* a-InZnO (In:Zn = 1:3), Zn atom (bonded to 4 O; 3.14 Å from the defect) at interstitial H (charge -1; as H on metal; nearest metals Zn at 1.6 Å, Zn at 1.9 Å, In at 2.2 Å, Zn at 3.0 Å and Zn at 3.1 Å): LAK on r2SCAN geometries (remark: such values missed their lab check; a learned potential made the glass; usually not the lowest form at this charge) QCC C_Q for Zn-67 20.1 MHz
* amorphous Ga-Zn oxide (Ga:Zn = 1:1), Zn atom (bonded to 3 O and 1 H; to 3 O without the defect; 1.71 Å from the defect) at interstitial H (charge -1; as H on metal; nearest metals Zn at 1.7 Å, Zn at 1.7 Å, Zn at 2.8 Å, Zn at 3.1 Å and Ga at 3.2 Å): HSE06 on r2SCAN geometries (remark: such values missed their lab check; a learned potential made the glass; usually not the lowest form at this charge) QCC C_Q for Zn-67 32.7 MHz
* non-crystalline In–Ga–Zn oxide with [In]:[Ga]:[Zn] = 3:1:1, Zn atom (bonded to 5 O; 2.21 Å from the defect) at an O vacancy (charge +2; the missing O was bonded to 2 In and 2 Zn; nearest metals Zn at 2.2 Å, In at 2.5 Å, Zn at 2.6 Å, In at 2.7 Å and Zn at 3.6 Å): HSE06 on r2SCAN geometries (remark: such values missed their lab check; a learned potential made the glass) QCC C_Q for Zn-67 33.1 MHz
* a-GaZnO (Ga:Zn = 1:2), Zn atom (bonded to 4 O at 1.87 to 2.14 Å), pristine, quenched model 7: r2SCAN (remark: such values missed their lab check; a learned potential made the glass; the sign means little, as η is near 1) QCC C_Q for Zn-67 -23.9 MHz, quadrupolar asymmetry parameter η$_Q$ 0.99
* a-InZnO (In:Zn = 1:2), Zn atom (bonded to 4 O; 3.87 Å from the defect) at an O vacancy holding one H (charge +1; as H on metal; the missing O was bonded to 1 In and 3 Zn; nearest metals Zn at 1.9 Å, Zn at 1.9 Å, In at 2.4 Å, Zn at 2.8 Å and In at 3.0 Å): HSE06 on r2SCAN geometries (remark: such values missed their lab check; a learned potential made the glass; includes a lasting rearrangement of the glass) QCC C_Q for Zn-67 -21.4 MHz
* amorphous Ga-Zn oxide (Ga:Zn = 1:5), Zn atom (bonded to 4 O at 1.91 to 2.10 Å), defect-free, quenched sample 6: HSE06 on r2SCAN geometries (remark: such values missed their lab check; a learned potential made the glass) QCC C_Q for Zn-67 19.4 MHz
* a-GaZnO (Ga:Zn = 2:1), Zn atom (bonded to 4 O; 3.30 Å from the defect) at interstitial H (charge +1; as a hydroxyl; nearest metals Ga at 2.3 Å, Ga at 2.6 Å, Ga at 2.7 Å, Ga at 3.1 Å and Ga at 3.3 Å): HSE06 on r2SCAN geometries (remark: such values missed their lab check; a learned potential made the glass; includes a lasting rearrangement of the glass) QCC C_Q for Zn-67 -20.5 MHz
* non-crystalline In–Ga–Zn oxide with [In]:[Ga]:[Zn] = 1:4:1, Zn atom (bonded to 3 O and 1 H; to 4 O without the defect; 1.92 Å from the defect) at an O vacancy holding one H (charge -1; as H on metal; the missing O was bonded to 1 In, 2 Ga and 1 Zn; nearest metals Zn at 2.1 Å, In at 2.2 Å, Ga at 2.2 Å, Ga at 2.8 Å and Zn at 3.1 Å): HSE06 on r2SCAN geometries (remark: such values missed their lab check; a learned potential made the glass; it may ionize in a larger cell; metals trap two of the electrons, and in HSE06 such forms are almost never as stable as charge +1) QCC C_Q for Zn-67 19.2 MHz
* non-crystalline In–Ga–Zn oxide with [In]:[Ga]:[Zn] = 1:1:4, Zn atom (bonded to 4 O; 3.21 Å from the defect) at interstitial H (charge -1; as a hydroxyl; nearest metals Zn at 2.3 Å, Zn at 2.5 Å, Zn at 2.5 Å, Zn at 2.6 Å and Zn at 2.9 Å): HSE06 on r2SCAN geometries (remark: such values missed their lab check; a learned potential made the glass; metals trap two of the electrons, and in HSE06 such forms are almost never as stable as charge +1; includes a lasting rearrangement of the glass) QCC C_Q for Zn-67 11.5 MHz
* non-crystalline In–Ga–Zn oxide with [In]:[Ga]:[Zn] = 1:3:6, Zn atom (bonded to 4 O; 2.32 Å from the defect) at interstitial H (charge +1; as a hydroxyl; nearest metals Ga at 2.2 Å, Zn at 2.3 Å, Zn at 2.3 Å, Zn at 2.7 Å and Zn at 2.8 Å): HSE06 on r2SCAN geometries (remark: such values missed their lab check; a learned potential made the glass; includes a lasting rearrangement of the glass) QCC C_Q for Zn-67 -14.5 MHz
* amorphous In-Zn oxide (In:Zn = 2:1), Zn atom (bonded to 4 O; 3.44 Å from the defect) at an O vacancy (charge 0; the missing O was bonded to 3 In and 1 Zn; nearest metals In at 1.7 Å, In at 2.2 Å, Zn at 2.3 Å, In at 2.7 Å and Zn at 3.4 Å): HSE06 on r2SCAN geometries (remark: such values missed their lab check; a learned potential made the glass; it may ionize in a larger cell) QCC C_Q for Zn-67 26.9 MHz
* non-crystalline In–Ga–Zn oxide with [In]:[Ga]:[Zn] = 2:1:3, Zn atom (bonded to 4 O; 3.84 Å from the defect) at an O vacancy holding one H (charge -1; as H on metal; the missing O was bonded to 2 In and 2 Zn; nearest metals Zn at 1.7 Å, In at 1.8 Å, Zn at 2.0 Å, In at 2.4 Å and In at 3.5 Å): r2SCAN (remark: such values missed their lab check; a learned potential made the glass; it may ionize in a larger cell; metals trap two of the electrons, and in HSE06 such forms are almost never as stable as charge +1) QCC C_Q for Zn-67 15.8 MHz, quadrupolar asymmetry parameter η$_Q$ 0.73
* low-density a-InGaZnO$_4$ (ρ = 4.75 g/cm³), Zn atom (bonded to 4 O; 1.98 Å from the defect) at an O vacancy (charge +2; the missing O was bonded to 1 In and 3 Zn; nearest metals Zn at 2.0 Å, Zn at 2.5 Å, In at 2.5 Å, Zn at 2.9 Å and Zn at 3.2 Å): LAK on r2SCAN geometries (remark: such values missed their lab check; a learned potential made the glass; the sign means little, as η is near 1) QCC C_Q for Zn-67 -11.5 MHz
* amorphous In-Ga-Zn oxide (In:Ga:Zn = 3:2:1), Zn atom (bonded to 5 O; 3.86 Å from the defect) at interstitial H (charge +1; as a hydroxyl; nearest metals In at 2.3 Å, In at 2.5 Å, In at 2.6 Å, Zn at 2.7 Å and In at 2.8 Å): r2SCAN (remark: such values missed their lab check; a learned potential made the glass) QCC C_Q for Zn-67 29.8 MHz, quadrupolar asymmetry parameter η$_Q$ 0.72
* non-crystalline In–Ga–Zn oxide with [In]:[Ga]:[Zn] = 2:3:1, Zn atom (bonded to 5 O at 1.86 to 2.22 Å), pristine, quenched model 7: r2SCAN (remark: such values missed their lab check; a learned potential made the glass) QCC C_Q for Zn-67 -31.6 MHz, quadrupolar asymmetry parameter η$_Q$ 0.43
* amorphous In-Zn oxide (In:Zn = 1:5), Zn atom (bonded to 4 O; 2.41 Å from the defect) at interstitial H (charge -1; as a hydroxyl; nearest metals Zn at 2.4 Å, Zn at 2.4 Å, Zn at 2.6 Å, Zn at 2.8 Å and In at 2.9 Å): LAK on r2SCAN geometries (remark: such values missed their lab check; a learned potential made the glass; it may ionize in a larger cell; metals trap two of the electrons, and in HSE06 such forms are almost never as stable as charge +1) QCC C_Q for Zn-67 -19.2 MHz